Computed values

* GaAs (gallium arsenide), Si incorporated on the As sublattice next to Sn incorporated on the Ga sublattice, charge 0, C3v symmetry, local vibrational mode: the 2nd highest of 2, mainly a stretch of Sn-Si: DFT-r2SCAN share of the mode's kinetic energy (on the defect's Si) 0.83, share of the mode's kinetic energy (on a Sn 2.53 Å from the defect's Si) 0.10, share of the mode's kinetic energy (on a Ga 2.37 Å from the defect's Si) 0.02, angle of the motion from a ⟨111⟩ direction (for the defect's Si) 0 degrees
* ZnSe (zinc selenide), Li incorporated on the Zn sublattice next to a Zn vacancy defect, charge -1, Cs symmetry, local vibrational mode: the highest of 2: DFT-r2SCAN share of the mode's kinetic energy (on the defect's Li) 0.94, share of the mode's kinetic energy (on a Se 2.44 Å from the defect's Li, the higher in share of 2 such) 0.03, share of the mode's kinetic energy (on a Se 2.44 Å from the defect's Li, the lower in share of 2 such) 0.03, angle of the motion from a ⟨110⟩ direction (for the defect's Li) 0 degrees
* wurtzite GaN [P63mc], Be on Ga's site next to interstitial Be, charge +1, Cs symmetry, local vibrational mode: the 6th highest of 10, in a phonon gap: DFT-r2SCAN share of the mode's kinetic energy (on an N 1.79 Å from the defect's Be) 0.48, share of the mode's kinetic energy (on an N 1.68 Å from the defect's Be) 0.14, share of the mode's kinetic energy (on the defect's Be with the longer distance to its nearest N) 0.09, share of the mode's kinetic energy (on an N 1.77 Å from the defect's Be, the higher in share of 2 such) 0.03, share of the mode's kinetic energy (on the defect's Be with the shorter distance to its nearest N) 0.03, share of the mode's kinetic energy (on an N 1.77 Å from the defect's Be, the lower in share of 2 such) 0.02
* InP (indium phosphide), Mg incorporated on the In sublattice next to O incorporated on the P sublattice, charge 0, C3v symmetry, local vibrational mode: the 2nd highest of 4, 2-fold degenerate, in a phonon gap: DFT-r2SCAN share of the mode's kinetic energy (on a P 2.60 Å from the defect's Mg, the 3rd highest in share of 3 such) 0.03, share of the mode's kinetic energy (on the defect's Mg) 0.02
* GaSb (gallium antimonide), Si incorporated on the Sb sublattice next to a Sb vacancy defect, charge 0, C1 symmetry, local vibrational mode: the highest of 3: DFT-r2SCAN share of the mode's kinetic energy (on the defect's Si) 0.80, share of the mode's kinetic energy (on a Ga 2.39 Å from the defect's Si) 0.13, share of the mode's kinetic energy (on a Ga 2.43 Å from the defect's Si, the higher in share of 2 such) 0.04, share of the mode's kinetic energy (on a Ga 2.43 Å from the defect's Si, the lower in share of 2 such) 0.02, angle of the motion from a ⟨100⟩ direction (for the defect's Si) 14 degrees
* zinc-blende AlAs [F-43m], O on As's site next to O on As's site, charge +2, C2v symmetry, local vibrational mode: the 8th highest of 10 found about its light atoms, in a phonon gap: DFT-r2SCAN (remark: further local modes may be missing) share of the mode's kinetic energy (on an Al 1.94 Å from the defect's O, the highest in share of 4 such) 0.13, share of the mode's kinetic energy (on an Al 1.94 Å from the defect's O, the 2nd highest in share of 4 such) 0.12, share of the mode's kinetic energy (on an Al 1.94 Å from the defect's O, the 3rd highest in share of 4 such) 0.12, share of the mode's kinetic energy (on an Al 1.94 Å from the defect's O, the 4th highest in share of 4 such) 0.12, share of the mode's kinetic energy (on one of the defect's two O) 0.06, share of the mode's kinetic energy (on the other of the defect's two O) 0.05
* β-gallium oxide, In incorporated on the Ga sublattice next to Si incorporated on the Ga sublattice, charge +1, at a 6-fold site of Ga and a 4-fold site of Ga, C1 symmetry, local vibrational mode: the 2nd highest of 4: DFT-r2SCAN share of the mode's kinetic energy (on an O 1.64 Å from the defect's Si) 0.41, share of the mode's kinetic energy (on the defect's Si) 0.37, share of the mode's kinetic energy (on an O 1.66 Å from the defect's Si) 0.11
* AlN (aluminum nitride), B incorporated on the Al sublattice next to an Al vacancy defect, charge -3, C1 symmetry, local vibrational mode: the only one, mainly a stretch of N-B: DFT-r2SCAN (remark: the structure may be metastable in r2SCAN) share of the mode's kinetic energy (on an N 1.50 Å from the defect's B) 0.42, share of the mode's kinetic energy (on the defect's B) 0.40, angle of the motion from the c axis (for the defect's B) 66 degrees
* HfO₂ (hafnium oxide) [Pca2₁], C incorporated on the O sublattice next to N incorporated on the O sublattice, charge +1, at a 4-fold site of O, C1 symmetry, local vibrational mode: the only one, mainly a stretch of N-C: DFT-r2SCAN share of the mode's kinetic energy (on the defect's C) 0.54, share of the mode's kinetic energy (on the defect's N) 0.46
* 2H-WS2 [P63/mmc], N on S's site next to Ta on W's site, 2H polytype, at the measured lattice, charge -1, Cs symmetry, local vibrational mode: the 4th highest of 4, mostly of atoms other than the defect's N, in a phonon gap: DFT-r2SCAN share of the mode's kinetic energy (on a Ta 2.03 Å from the defect's N) 0.26, share of the mode's kinetic energy (on a W 2.00 Å from the defect's N) 0.25, share of the mode's kinetic energy (on a W 2.01 Å from the defect's N) 0.23
* zinc-blende GaP [F-43m], vacancy of P next to interstitial H, charge -1, Cs symmetry, local vibrational mode: the 2nd highest of 3, a bend or wag of H across its bond to Ga: DFT-r2SCAN share of the mode's kinetic energy (on the defect's H) 0.93, angle of the motion from a ⟨110⟩ direction (for the defect's H) 0 degrees
* BN (boron nitride) [F4̄3m], interstitial H, charge 0, C3v symmetry, local vibrational mode: the only one, mainly a stretch of N-H: DFT-r2SCAN share of the mode's kinetic energy (on the defect's H) 0.96, share of the mode's kinetic energy (on an N 1.06 Å from the defect's H) 0.03, angle of the motion from a ⟨111⟩ direction (for the defect's H) 0 degrees